Task: estimate the PBE result for Ga2AlP3 in P3m1.
Answer: computed largest Eg near the Fermi energy 1.643 eV and computed occupied-unoccupied gap 1.643 eV

Q: What does HSE06+D3(BJ) give for the point defect Sn_Sb in pyrargyrite (Ag3SbS3) in R3c (1 out of 6) (remark: doubtful)?
A: The total spin magnetic moment of the cell is 0.999 μB.

Q: What does MACE-MPA-0 (machine-learned potential) give for the (010) surface of D011 NiAl3 (slab thickness = 3.7 Å)?
A: The specific surface energy is 1.49 J m⁻².

Task: estimate the PBE result for Cs2CaZnBr6 in Fm-3m.
Answer: volume per atom 34.4 Å3/atom

Q: What does PBEsol give for the (0001) surface of Al2S3 in R-3c (slab thickness = 5.4 Å)?
A: The computed bandgap energy is 1.97 eV.
In experiments on bulk Al2S3 (wurtzite), the band gap is 4.1 eV (298 K).

Q: What does PBEsol give for the point defect Pd_Ni (8-fold site) in CaCu5-type LaNi5 (1 out of 30)?
A: The a-axis lattice constant is 4.926 angstrom, the unit-cell parameter c is 3.932 angstrom, the doped-site bond distance d_avg, averaged over the 8 nearest neighbours is 2.539 angstrom and the relative change in volume per atom is 1.092 %.

Task: estimate the PBE0@PBE result for the neutral point defect As_P (site 3 of 5) in a sheet of Ge5SiAsP5 (36-atom simulation cell) (remark: doubtful).
Answer: EA 3.45 eV

Task: estimate the PBE result for the (11-20) surface of InAlAsBi in R3m (slab thickness = 20.1 Å).
Answer: specific surface energy 0.40 J m⁻²